F-terminated α-quartz SiO2(0001) (9.7 F/nm²), etch step (*O)SiF3 + H2O(g) → *OH + SiF3(OH)(g) (H2O breaking the last Si-O back bond; once the site has reacted with 1 HF), 1.44 nm² cell
functional: transition-state theory on HSE06-D3(BJ)//r²SCAN+rVV10
remark: r2SCAN+rVV10 missed its lab check on barriers
decadic logarithm of the barrier-crossing frequency per vacant site in s⁻¹ from the gas at 1 Torr and 25 °C: -13.1
decadic logarithm of the barrier-crossing frequency per vacant site in s⁻¹ from the gas at 1 Torr and 250 °C: -6.9
decadic logarithm of the barrier-crossing frequency per vacant site in s⁻¹ from the gas at 1 Torr and 600 °C: -3.4
base-10 logarithm of the first-order rate constant in s⁻¹ for reaction of the adsorbed reactant at 25 °C: -7.2
base-10 logarithm of the first-order rate constant in s⁻¹ for reaction of the adsorbed reactant at 250 °C: 0.5